Computed values

* gaseous RhCl4⁺, singlet, cation of: rhodium tetrachloride: r²SCAN-D4//ωB97X-D3(BJ) electronic energy of the triplet relative to the singlet 0.38 eV
* gaseous ZrOF⁻, singlet, anion of: fluorooxozirconium: PBE0-D3(BJ)//ωB97X-D3(BJ) electronic energy of the triplet relative to the singlet 0.30 eV
* gaseous Rh(O2CH)2⁻, singlet, anion of: bis(formato)rhodium: r²SCAN-D4//ωB97X-D3(BJ) electronic energy of the triplet relative to the singlet 0.17 eV
* gaseous Ir(OH)2⁺, singlet, cation of: dihydroxoiridium: ωB97M-V//ωB97X-D3(BJ) electronic energy of the triplet relative to the singlet 0.21 eV, electronic energy of the quintet relative to the singlet 0.60 eV
* gaseous SnOF⁺, singlet, cation of: fluorooxotin: B2GP-PLYP-D3(BJ)//ωB97X-D3(BJ) (remark: a ground state's spin is unsure) electronic energy of the triplet relative to the singlet 0.24 eV
* gaseous SiCp⁻, singlet, rearranged, anion of: (cyclopentadienyl)silicon: PBE0-D3(BJ)//ωB97X-D3(BJ) (remark: a ground state's spin is unsure) electronic energy of the triplet relative to the singlet 0.05 eV
* gaseous Pt(OH)⁻, singlet, anion of: hydroxoplatinum: B2GP-PLYP-D3(BJ)//ωB97X-D3(BJ) electronic energy of the triplet relative to the singlet 0.56 eV
* gaseous TaS2⁻, singlet, anion of: tantalum disulfide: r²SCAN-D4//ωB97X-D3(BJ) electronic energy of the triplet relative to the singlet 0.10 eV
* gaseous MoCpH(CO), name: carbonyl(cyclopentadienyl)hydridomolybdenum: r²SCAN-D4//ωB97X-D3(BJ) electronic energy of the triplet relative to the singlet 0.12 eV, electronic energy of the quintet relative to the singlet 0.13 eV
* gaseous Zr(NH2)3⁻, singlet, anion of: triamidozirconium: ωB97M-V//ωB97X-D3(BJ) electronic energy of the triplet relative to the singlet 0.57 eV
* gaseous IrI3, name: iridium triiodide: ωB97M-V//ωB97X-D3(BJ) (remark: a ground state's spin is unsure) electronic energy of the triplet relative to the singlet 0.01 eV, electronic energy of the quintet relative to the singlet 0.22 eV
* gaseous MoO(Me-amd)⁺, singlet, cation of: (N,N'-dimethylacetamidinato)oxomolybdenum: PBE0-D3(BJ)//ωB97X-D3(BJ) electronic energy of the triplet relative to the singlet 0.08 eV
* gaseous Rh(CO)(CNMe)⁺, singlet, cation of: carbonyl(methyl isocyanide)rhodium: B2GP-PLYP-D3(BJ)//ωB97X-D3(BJ) (remark: a ground state's spin is unsure) electronic energy of the triplet relative to the singlet 0.10 eV
* gaseous ScMe, name: methylscandium: ωB97M-V//ωB97X-D3(BJ) (remark: spin-contaminated) electronic energy of the triplet relative to the singlet 0.29 eV
* gaseous Ru(acac)(CO)⁺, singlet, cation of: (acetylacetonato)(carbonyl)ruthenium: B2GP-PLYP-D3(BJ)//ωB97X-D3(BJ) electronic energy of the triplet relative to the singlet 0.21 eV
* gaseous MoO2F⁻, singlet, anion of: fluorodioxomolybdenum: r²SCAN-D4//ωB97X-D3(BJ) electronic energy of the triplet relative to the singlet 0.13 eV
* gaseous IrO2(OH), name: hydroxodioxoiridium: r²SCAN-D4//ωB97X-D3(BJ) electronic energy of the triplet relative to the singlet 0.43 eV
* gaseous PtBr3⁻, singlet, anion of: platinum tribromide: r²SCAN-D4//ωB97X-D3(BJ) electronic energy of the triplet relative to the singlet 0.25 eV
* gaseous Rh(NH2)2⁺, singlet, cation of: diamidorhodium: B2GP-PLYP-D3(BJ)//ωB97X-D3(BJ) (remark: a ground state's spin is unsure) electronic energy of the triplet relative to the singlet -0.15 eV, electronic energy of the quintet relative to the singlet 0.30 eV
* gaseous ScH2⁺, singlet, cation of: scandium dihydride: B2GP-PLYP-D3(BJ)//ωB97X-D3(BJ) (remark: a ground state's spin is unsure) electronic energy of the triplet relative to the singlet 0.01 eV
* gaseous Co(NO), name: nitrosylcobalt: PBE0-D3(BJ)//ωB97X-D3(BJ) (remark: the triplet is spin-contaminated, so the true gap may differ much; a ground state's spin is unsure; lacks the spin-orbit correction) electronic energy of the triplet relative to the singlet 0.00 eV
* gaseous MoCp(allyl)(CO), name: (allyl)(carbonyl)(cyclopentadienyl)molybdenum: ωB97M-V//ωB97X-D3(BJ) (remark: a ground state's spin is unsure) electronic energy of the triplet relative to the singlet 0.12 eV
* gaseous CrF5⁺, singlet, in loosely held pieces, cation of: chromium pentafluoride: PBE0-D3(BJ)//ωB97X-D3(BJ) (remark: a ground state's spin is unsure) electronic energy of the triplet relative to the singlet 0.00 eV
* gaseous HfCpF2⁻, singlet, anion of: (cyclopentadienyl)difluorohafnium: PBE0-D3(BJ)//ωB97X-D3(BJ) electronic energy of the triplet relative to the singlet 0.43 eV
* gaseous HfH2F⁻, singlet, anion of: fluorodihydridohafnium: B2GP-PLYP-D3(BJ)//ωB97X-D3(BJ) electronic energy of the triplet relative to the singlet 0.37 eV
* gaseous MoCl5(NHMe2)⁺, singlet, cation of: pentachloro(dimethylamine)molybdenum: ωB97M-V//ωB97X-D3(BJ) (remark: a ground state's spin is unsure) electronic energy of the triplet relative to the singlet 0.08 eV
* gaseous MoO(NMe2)2, name: bis(dimethylamido)oxomolybdenum: PBE0-D3(BJ)//ωB97X-D3(BJ) electronic energy of the triplet relative to the singlet 0.07 eV
* gaseous Nb(NMe2)4⁻, singlet, anion of: tetrakis(dimethylamido)niobium: ωB97M-V//ωB97X-D3(BJ) (remark: a ground state's spin is unsure; the ion is at best metastable) electronic energy of the triplet relative to the singlet 0.05 eV
* gaseous RuClBr3, name: tribromochlororuthenium: ωB97M-V//ωB97X-D3(BJ) electronic energy of the triplet relative to the singlet 0.29 eV, electronic energy of the quintet relative to the singlet 0.33 eV
* gaseous SOF⁻, singlet, anion of: fluorooxosulfur: B2GP-PLYP-D3(BJ)//ωB97X-D3(BJ) electronic energy of the triplet relative to the singlet 0.37 eV
* gaseous Y(MeCp), name: (methylcyclopentadienyl)yttrium: PBE0-D3(BJ)//ωB97X-D3(BJ) (remark: a ground state's spin is unsure) electronic energy of the triplet relative to the singlet 0.12 eV
* gaseous RuFCl3, name: trichlorofluororuthenium: PBE0-D3(BJ)//ωB97X-D3(BJ) (remark: a ground state's spin is unsure) electronic energy of the triplet relative to the singlet 0.09 eV, electronic energy of the quintet relative to the singlet -0.04 eV